a-InGaZnO (In:Ga:Zn = 1:3:2), nearest metal to an H on metal at interstitial H (charge -1) by HSE06 ΔSCF on r2SCAN geometries (remark: not checked against measurements; a learned potential made the glass; some sites include a lasting rearrangement of the glass; most sites probably have a lower form) → dispersion (1 s.d.) of gallium 2p core-level shifts among the 12 such sites occupied by gallium 0.27 eV, dispersion (1 s.d.) of indium 3d core-level shifts among the 5 such sites occupied by indium 0.35 eV